Calculated properties

PbSi4CGe4 in R3m | DFT (PBEsol) | density of states N(E) averaged over approximately E_F ± 0.2 eV 0.213 states/eV per atom
RuCo2NiSi8 in C2/m, +0.5% biaxial strain in the (010) plane | DFT (PBE) | cell parameter a 12.92 Å | b 3.803 Å | lattice constant c 6.716 Å | density 5.128 g/cm^3 | ⟨d_NN⟩ 2.329 Å | smallest first-neighbour distance of ruthenium 2.428 Å
ZnCo in Pm-3m | DFT (PBEsol) | bulk modulus B_0 184 GPa
ordered Ge0.75Si0.25 in R3m, shear strain of +2.4% between the [0001] and [11-20] directions | DFT (PBE) (remark: without LO-TO splitting) | highest optical phonon frequency at Γ 384 cm⁻¹
PbHgTe2 in R-3m | DFT (PBEsol) | density of states N(E) averaged over approximately E_F ± 0.2 eV 0.355 states/eV per atom | ⟨v_F⟩ 7.054 10⁵ m/s
Cu3Sb in Pmmn, cell parameters taken from Ni3Sb | SCAN | density of states N(E) averaged over approximately E_F ± 0.2 eV 0.135 states/eV per atom
CoNiSi4 in R-3m, -0.75% axial strain in the [11-20] direction | MACE-MPA-0 (machine-learned potential) | total energy per atom referenced to zero strain 0.440 meV/atom | uniaxial stress σ (positive in tension) -1.408 GPa
YTi2Co3Si3 in Amm2 | DFT (PBE) | largest single-site spin moment (m_max) 0.000 μ_B